First-principles data

Formula, Space group, System, Method, Work function [eV]
ScNiCu(100) surface, Cmcm, 3.9 Å thick, r²SCAN+rVV10, 4.0